CuAgAl2STe3 [P1] | GGA-PBEsol | K_0: 59 GPa
zinc-blende CdS [F-43m] | GGA-PBEsol | K_0: 62 GPa; vs experimental value: CdS (P63mc): bulk modulus 62 GPa
Cu3PdPt2 [P4/mmm] | MACE-MPA-0 (machine-learned potential) | K_0: 158 GPa
InZr2N [Cmcm] | PET-OMAD-S (machine-learned potential) | K_0: 128 GPa
Nb3ZrC2N2 [P4/mmm] | PET-OMat-S (machine-learned potential) | K_0: 270 GPa
FeV3Ti2 [R-3m] | GGA-PBEsol | K_0: 186 GPa
In3AuCo [P3m1] | PET-OMat-S (machine-learned potential) | K_0: 83 GPa
Y4Zn3Al [R-3m] | GGA-PBEsol | K_0: 67 GPa
PtNiVSi3 [I2_12_12_1] | PET-OMat-S (machine-learned potential) | K_0: 157 GPa
HfVSn2O8 [Immm] | HISS | K_0: 246 GPa
In3Ti3Sc [P6_3/m] | MACE-MPA-0 (machine-learned potential) | K_0: 82 GPa
CdK2SbH [P2_1/m] | GGA-PBEsol | K_0: 19 GPa
Al3Ni2Ru [P4/mmm] | PET-OMat-S (machine-learned potential) | K_0: 167 GPa
Rh5V4 [I4/mmm] | PET-OMat-S (machine-learned potential) (remark: doubtful: the cell is unstable against strain in DFT) | K_0: 215 GPa
Ni4Fe3 [Immm] | PET-OMat-S (machine-learned potential) | K_0: 178 GPa
Ru4VHf5 [P4/mmm] | GGA-PBEsol (remark: not the ground state; doubtful) | K_0: 195 GPa